Simulation summary

- AgInS₂ (103)/CuGaTe₂ (103) heterojunction: r2SCAN+rVV10 with HSE06 band edges (remark: not checked against measurements) valence band offset of AgInS₂ with respect to CuGaTe₂ -1.01 eV, conduction band offset of AgInS₂ with respect to CuGaTe₂ -0.76 eV